* Ge2VF8 (C2/m), neutral F vacancy (next to 1 Ge and 1 V), 33-atom cell: rVV10 mean outward shift of the defect site's first shell of neighbours 0.297 Å, largest shift of a host atom 1.585 Å
* La₂Cu₃AuAs₄ (P4̄m2), Vac_{La}⁰, periodic cell with 40 atoms: DFT (PBEsol) mean outward shift of the defect site's first shell of neighbours -0.030 Å, largest shift of a host atom 0.168 Å